Formula; Space group; Functional; Calculated direct gap E_g,dir [eV]
GeSi2O6; C2; HSE06 hybrid DFT; 6.880
Ga4Se3S; P3m1; GW (G₀W₀@PBE); 1.927